Simulation summary

Crystal	Space group	Theory	E_f [eV/atom]
Cs2AgTaS4	Fddd	PBE	-1.09
cubic Cl3CsPb	-	HSEsol	-1.61